DFT results

| compound | system | method | result |
|---|---|---|---|
| gaseous AlBr3(C2H4) | name: tribromo(ethylene)aluminium | ωB97M-V//ωB97X-D3(BJ) | Br 4p contribution to the orbital from which the electron is removed in vertical ionisation 100 %; r_rms of the orbital vacated on vertical ionisation 2.5 Å |
| gaseous BMeBr2 | name: dibromo(methyl)borane | ωB97M-V//ωB97X-D3(BJ) | Br 4p contribution to the orbital from which the electron is removed in vertical ionisation 99 %; r_rms of the orbital vacated on vertical ionisation 2.1 Å |
| gaseous PBr3 | name: phosphorus tribromide | ωB97M-V//ωB97X-D3(BJ) | Br 4p contribution to the orbital from which the electron is removed in vertical ionisation 60 %; P 3p contribution to the orbital from which the electron is removed in vertical ionisation 24 %; P 3s contribution to the orbital from which the electron is removed in vertical ionisation 14 %; r_rms of the orbital vacated on vertical ionisation 2.1 Å |
| gaseous GeH2Br2 | name: dibromogermane | ωB97M-V//ωB97X-D3(BJ) | Br 4p contribution to the orbital from which the electron is removed in vertical ionisation 99 %; r_rms of the orbital vacated on vertical ionisation 2.2 Å |